Task: estimate the r2SCAN+rVV10 result for Mg2P2Se6 [C2/m].
Answer: exfoliation energy 15.0 meV Å⁻², E_exf 53 meV/atom, exfoliation energy from a more stable stacking 15.3 meV Å⁻², monolayer ionization energy 6.25 eV and monolayer EA 3.79 eV

Task: estimate the r2SCAN result for a random alloy of Sr4Ir0.75Rh0.25O6 [R-3c].
Answer: ΔEf -2.51 eV/atom

Q: What does r2SCAN+rVV10 give for CuHfSnS3 (copper hafnium tin sulfide) [Pmma]?
A: The exfoliation energy is 35.8 meV Å⁻², the E_exf is 102 meV/atom, the Fermi-level DOS of the isolated layer is 0.22 per eV per atom, the monolayer work function is 3.78 eV and the layer height h from lowest to highest nucleus is 6.99 angstrom.

Task: estimate the r2SCAN+U result for a (110)-oriented WSi2O6 surface [C2/c] (top layer O, then WO, from the bulk band edges).
Answer: EA 3.52 eV